DFT results

- rhombohedral ZrAl8B18 (R-3m, rhombohedral), far pair: optB88-vdW (remark: doubtful: it includes the strain energy of another functional's geometry) pair interaction energy (negative = attractive) -0.150 eV